DFT results

r²SCAN run on HfTi2TaN4 (P2/m, #10) finished: interband ε_2 at 0.5 eV = 66, interband ε_2 at 0.75 eV = 17, interband ε_2 at 1 eV = 8.2, interband ε_2 at 1.25 eV = 5.8, interband ε_2 at 1.5 eV = 4.7, interband ε_2 at 2 eV = 2.6
r2SCAN+U run on Li2CrCl4 (C2/m, #12) finished: AFM–PM transition temperature T_N = 7.2 K, magnetic transition temperature from mean-field theory (MFT) = 34 K, paramagnetic Curie–Weiss temperature = -30 K, magnon bandwidth = 5.1 meV, max. magnon speed = 2.6 km s⁻¹, magnon velocity (minimum) = 0.21 km s⁻¹